DFT results

Within HSE (33% exact exchange) defect energies in mass action, a crystal of GaAs grown at anion share 0.5 and a temperature of 950 °C, with zinc doping of 10^19.15 per cm³ is found to have a decimal logarithm of the hole number density per cubic centimetre of 19.15, a common logarithm of the compensating charge per cubic centimetre of 14.5, a log₁₀ of the solute saturation concentration in cm⁻³ of 20.17 and a supersaturation expressed as a chemical potential difference of -0.519 eV.

tetragonal KRh2As2 (I4/mmm) was studied in r²SCAN+rVV10, where its volumetric mass density equals 6.26 g/cc, its energy of cohesion equals 4.43 eV/atom and its Fermi-level density of states equals 0.29 per eV per atom.